- K2MnO2 (space group Ibam): DFT (r2SCAN) formation energy -1.58 eV/atom
- LuH2(BH4) (space group Pban): r2SCAN+D4 formation energy -0.42 eV/atom